DFT results

Task: estimate the GGA-PBEsol result for the band of the symmetric Mo-C stretch of C bonded to three Mo, O and W (mixed with the symmetric Mo-O stretch of O bonded to C and three Mo; the lower in wavenumber of 2 such; one mode per cell) at the reacting site after the step W(CO)6 → W(CO)5* + CO* on bare Mo(110) surface (A_cell = 1.1 nm²) (remark: the product may have lower forms).
Answer: mean bond distance of the stretching bonds 2.301 Å

Task: estimate the BEEF-vdW on rev-vdW-DF2 geometries result for an ordered monolayer of the thiol C6H5F9S (R-SH → RS* + H*, R = 1H,1H,2H,2H-perfluorohexyl, H* on a surface anion) on bare AlN(10-10) (3.24 molecules per nm², 1 per cell) (remark: not checked against measurements).
Answer: reaction energy per molecule relative to the uncoated surface and gas-phase molecules (negative = favorable) -3.36 eV